Crystal; Space group; System; Theory; Remark; Energy of formation [eV/atom]; measured
BiSb; P2/m; -; PET-OMat-S (machine-learned potential); -; 0.0; -
Nd3Mn11B4; No. 191; -; PBE; -; -0.1; -
NiCoB2; I-4m2; -; r2SCAN; doubtful: it includes the strain energy of another functional's geometry; -0.3; -
ordered In0.5Ga0.5Se0.75Te0.125S0.125; No. 38; -; r2SCAN; doubtful: it includes the strain energy of another functional's geometry; -0.6; -
Hf2Si3C3Sn2; R3m; -; rVV10; doubtful: it includes the strain energy of another functional's geometry; 0.3; -
PbAl2HfO6; No. 123; -; r2SCAN; -; -2.8; -
ScNbSe2Te2; No. 187; -; rev-vdW-DF2; -; -0.8; -
Ni3Pt2Mn; No. 123; -; PET-OMat-S (machine-learned potential); -; -0.1; -
Sc2SbAsSe3Te3; -; ultrathin sheet; PBEsol; -; -0.7; -
Rb2KCo2O4; Fdd2; -; PBE+U; -; -1.4; -
SnGe3; P-6m2; -; LAK; doubtful: it includes the strain energy of another functional's geometry; 0.1; -
MoCrB8; C2/m; -; PW91; doubtful: it includes the strain energy of another functional's geometry; -0.2; -
ZrTi2NbSi8; Amm2; -; PET-OMAD-S (machine-learned potential); -; -0.7; -
Co2CO; No. 187; -; MS2; doubtful: it includes the strain energy of another functional's geometry; -0.2; -
TiS; No. 166; -; BLYP; doubtful: it includes the strain energy of another functional's geometry; -1.2; TiS (P63/mmc): formation enthalpy = -65 kcal/mol (298 K)
HgMg2S2Se; No. 156; -; LDA; -; -1.0; -
ordered In0.25Ga0.25Al0.5N; No. 156; -; PBEsol; -; -0.8; -
CaY6Ag; No. 187; -; SevenNet-l3i5 (machine-learned potential); -; 0.1; -
Zn3InScO6; R3m; -; r²SCAN+D3(BJ); -; -2.1; -
GeSnO3; No. 221; -; PBE; -; -0.9; -
CaZn2PAs; No. 10; -; PET-MAD-S 1.6 (machine-learned potential); -; -0.5; -
CdHgAsF; No. 187; -; PBE+D3(BJ); -; -0.6; -
NaDyS2; R-3m; -; PET-OMat-S (machine-learned potential); -; -1.9; -
ordered In0.125Ga0.875Sb; No. 156; -; PET-MAD-S 1.6+D3(BJ) (machine-learned potential); -; -0.2; -